Computed values

HfBaAs2O8 (space group #164) was studied in optPBE-vdW, where its calculated smallest direct gap equals 3.653 eV.
In4KRb3Sb4H4 (space group #160) was studied in DFT-r2SCAN, where its atomic volume equals 30 Å³/atom.
reidite (ZrSiO4) (space group I41/a) was studied in SevenNet-l3i5 (machine-learned potential), where its formation energy equals -3.0 eV atom⁻¹. Measurements on ZrSiO4 (zircon, I41/amd) find a formation enthalpy of -3.5125 eV/atom.
Within OFR2, Al3Pd4La2Si (space group #115) (remark: doubtful) is found to have a D(E) averaged from about 0.2 eV below to about 0.2 eV above EF of 0.611 states/eV per atom.